Calculated properties

[r²SCAN] Sr₃Ag₄Ge₂ in C2/m, #12: width of the hyperbolic frequency range = 0.42 eV, average imaginary part of the interband relative permittivity (800–2500 nm) = 28